First-principles data

- monoclinic B2Ir2Ni3 in C2/m: r²SCAN volume per atom 10.2 Å³ per atom
- NaCuRhF6 in P42nm: r²SCAN volume per atom 12.1 Å³ per atom